First-principles data

According to r2SCAN, an O atom (bonded to 1 In, 1 Ga and 1 Zn; 3.58 Å from the defect) at an O vacancy (charge 0; the missing O was bonded to 1 In, 1 Ga and 1 Zn; nearest metals In at 1.7 Å, Zn at 2.0 Å, Ga at 2.1 Å, Zn at 2.8 Å and Ga at 3.1 Å) in amorphous InGaZnO4 cooled from the melt at 3 K/ps (remark: such values missed their lab check; a learned potential made the glass; it may ionize in a larger cell) has a quadrupole coupling C_Q of ¹⁷O of 4.96 MHz and a field-gradient asymmetry η of 0.13.